Calculated properties

[r2SCAN+rVV10 with independent particles and G0W0's gap, at long wavelengths] Zn2Pd2W3MoS16 (Cmm2), gap: G0W0, wavelength: 589, thickness: 500: long-wave refractive index by independent particles = 2.40, long-wave birefringence by independent particles = 0.375
[DFT-r2SCAN] Fe2CoPt (Fm-3m): density = 11.70 g/cm³, cohesive energy = 5.10 eV/atom, states at Fermi level = 1.019 per eV per atom
[DFT-r2SCAN] Ba5PtAuAl18 (P4/nmm): energy of formation = -0.40 eV/atom
[DFT-r2SCAN] KY4Th3As6Te2 (P63/mmc): surface energy of the lowest termination of the easiest face = 0.48 J/m², work function of the lowest termination of the easiest face = 0.78 eV
[DFT-r2SCAN] (311) ScTaFe2 surface (Fm-3m): work function = 3.55 eV
[r2SCAN+rVV10] (100) Al8As6S3 surface (Cmc21): surface energy = 0.85 J/m2
[DFT-r2SCAN] AlB2-type yttrium diboride: logarithmic mean energy of the phonons that couple in r2SCAN = 39.2 meV, London penetration depth without defects in r2SCAN = 45 nm, coherence length without defects in r2SCAN = 739 nm, spread of the superconducting gap over the Fermi surface in r2SCAN = 76 %, product of λ and the phonons' mean square energy in r2SCAN = 1009 meV²
[r2SCAN+rVV10] (001) LiVO2(OH)2 surface (P21): surface energy = 0.35 J/m2
[DFT-r2SCAN] TiTa4C5 (R-3m): calculated band gap = 0.00 eV
[r2SCAN+rVV10] Zr2Ta2W3O2 (I4/mmm), (109) surface: surface energy = 2.76 J/m2
[DFT-r2SCAN] BiAlSn2O8 (Immm): density = 7.13 g/cm³, energy above competing phases = 61 meV/atom, cohesive energy = 4.78 eV/atom
[DFT-HSE06] Na2HfGeO5 (Cmc21): calculated band gap = 5.11 eV
[r2SCAN+U] CuMo2O6 (P-1): density = 4.54 g/cm³
[DFT-r2SCAN] Ni3Pt11 (P2/m): bulk modulus = 245 GPa
[DFT-r2SCAN] Ag15MgCd8AlGe7Se32 (P1), (01-1) surface: surface energy = 0.35 J/m2
[r2SCAN+rVV10] Mg2CdTeSe2 (Cmc21), (110) surface: surface energy = 0.47 J/m2